DFT results

[HSE06 (relaxed in HSE06)] N on O's site in amorphous InGaZnO4 of low density (5.53 g/cm³), at an O site originally bonded to Ga at 1.88 Å, Zn at 1.99 Å, Ga at 2.02 Å, In at 2.31 Å (remark: a learned potential made the glass; not checked against measurements, and a related check on crystals missed; one site in one model): (+1/0) level's depth below the conduction band minimum = 0.25 eV, (0/−1) level's depth below the conduction band minimum = 1.39 eV, (+1/−1) level relative to the valence band maximum = 1.74 eV, (+1/0) level relative to the valence band maximum = 2.31 eV, (0/−1) level relative to the valence band maximum = 1.16 eV
[HSE06 (relaxed in HSE06)] O interstitial in 2:1:2 (In:Ga:Zn) amorphous In-Ga-Zn oxide, at a site where it rests at charge 0 as a peroxide ion, with O bonded to Ga at 1.88 Å, Zn at 2.01 Å, and O bonded to In at 2.12 Å, Zn at 2.16 Å, In at 2.50 Å (remark: a learned potential made the glass; not checked against measurements, and a related check on crystals missed; one site in one model): (0/−1) level's depth below the conduction band minimum = 0.43 eV, (−1/−2) level's depth below the conduction band minimum = 1.26 eV, (0/−2) level relative to the valence band maximum = 1.60 eV, (0/−1) level relative to the valence band maximum = 2.02 eV, (−1/−2) level relative to the valence band maximum = 1.19 eV
[HSE06 hybrid DFT] O interstitial in 1:2:1 (In:Ga:Zn) amorphous In-Ga-Zn oxide, at a site where it rests at charge 0 as a peroxide ion, with O bonded to Ga at 1.91 Å, Zn at 1.94 Å, and O bonded to Ga at 1.87 Å (remark: a learned potential made the glass; not checked against measurements, and a related check on crystals missed; a single hole may be bound too weakly; one site in one model): (0/−1) level's depth below the conduction band minimum = 0.89 eV, (−1/−2) level's depth below the conduction band minimum = 1.34 eV, (0/−1) level relative to the valence band maximum = 1.88 eV, (−1/−2) level relative to the valence band maximum = 1.43 eV
[r²SCAN+rVV10] substitutional C at the B site with an adjacent H adatom in a freestanding h-BN monolayer (remark: the conduction band edge is a weakly bound state; such values missed their lab check): (0/−1) level's depth below the conduction band minimum = -0.56 eV